Calculated properties

Crystal & Space group & System & Functional & Remark & Result \\
\hline
CaPt2AuO6 & C2/m & Cl substituting for O (3-fold site), 1 in 18 & r2SCAN & - & substitutional energy 2.31 eV \\
Hf$_2$GeSb & P6$_3$/mmc, No. 194 & neutral Ge$_{Hf}$, 32-atom cell, from the pure elements & TM & doubtful: it includes the strain energy of another functional's geometry & formation enthalpy 3.08 eV \\
Mg$_2$Al$_2$S$_2$Se$_3$ & - & neutral Al$_{Mg}$ in a sheet, 36-atom cell & HISS & - & computed largest energy gap near the Fermi level 2.542 eV; computed energy separation between the highest filled and lowest empty states 0.000 eV \\
rhodium gallium germanide (Rh$_2$Ga$_2$Ge) & P$\bar{3}$m1, No. 164 & (10$\bar{1}$0) slab, 10.7 Å film & N12 & doubtful: it includes the strain energy of another functional's geometry & E$_{surf}$ 1.57 J/m^2 \\
Zr4GaSi & P4/mcc & - & r2SCAN & - & computed E$_{gap}$ 0.00 eV \\
calcium zinc silicide (CaZnSi) & P6$_3$/mmc, No. 194 & neutral V$_{Si}$, 54-atom cell & r2SCAN & - & average outward relaxation of the first-neighbor shell around the defect 0.064 Å; largest displacement of a host atom 0.070 Å \\
Y-Cu compound YCu$_4$ & Fmmm, No. 69 & Sc$_{Y}$, 1 in 6 & MACE-MPA-0 (machine-learned potential) & - & substitutional energy 0.18 eV \\
Y-Rh-Zn compound YRh$_2$Zn$_3$ & P6/mmm, No. 191 & Al$_{Zn}$, 1 in 18 & r²SCAN+SOC & doubtful: it includes the strain energy of another functional's geometry & substitutional energy -0.74 eV \\
MgYNi2Si2 & P-3m1 & (11-20) surface, 8.1 Å film & BLYP & - & WF 3.47 eV \\
barium aluminum silicide (BaAl$_2$Si$_2$) & I4/mmm, No. 139 & (101) slab, 16.0 Å film & r2SCAN & - & electronic density of states near the Fermi level (within about 0.2 eV) 0.249 states/eV per atom \\
Pt-Ga compound Pt$_3$Ga & I4/mcm, No. 140 & (101) slab, 11.2 Å film & TM & doubtful: it includes the strain energy of another functional's geometry & E$_{surf}$ 2.00 J/m^2 \\
corundum-type V$_2$O$_3$ & R$\bar{3}$c, No. 167 & Cl$_{O}$, 1 in 24 & HSE06 & doubtful: it includes the strain energy of another functional's geometry & substitutional energy 4.66 eV \\
barium iridium oxide (Ba$_2$IrO$_4$) & I4/mmm, No. 139 & C$_{O}$ (next to 1 Ir), 1 in 20 & PBEsol & - & substitutional energy 5.84 eV \\
Sc$_4$BiAsSe$_2$ & P2/m, No. 10 & neutral V$_{As}$, 32-atom cell, from the pure elements & LDA & doubtful: it includes the strain energy of another functional's geometry & formation enthalpy 3.81 eV \\
titanium niobium germanide (TiNbGe) & P$\bar{6}$2m, No. 189 & - & MACE-MPA-0 (machine-learned potential) & - & wavenumber of the lowest-lying optical phonon at the Brillouin zone centre (negative if imaginary) 125.0 cm-1 \\
Zr-Cu-Sn compound ZrCu$_2$Sn & P6$_3$/mmc, No. 194 & Ta$_{Zr}$, 1 in 8 & TASK & - & electronic density of states near the Fermi level (within about 0.4 eV) 0.334 states/eV per atom \\